[LAK ΔSCF on r²SCAN geometries] a-InGaZnO4 obtained at a quenching rate of 270 K ps⁻¹, O atom (neighbours Zn at 1.92 Å (which has 5 O), Zn at 1.97 Å (4 O), In at 2.02 Å (5 O); 3.97 Å from the defect) at an O vacancy holding one H (charge -1; as H on metal; the missing O was bonded to 1 In, 1 Ga and 1 Zn; nearest metals Zn at 1.5 Å, Ga at 2.0 Å, In at 2.8 Å, In at 3.2 Å and Ga at 3.3 Å) (remark: not checked against measurements; a learned potential made the glass; it may ionize in a larger cell; metals trap two of the electrons, and in HSE06 such forms are almost never as stable as charge +1; without the cell's charged background, about 0.2 eV higher per unit of positive charge): O 1s XPS binding energy shift vs. the mean over O atoms in the defect-free film = -0.71 eV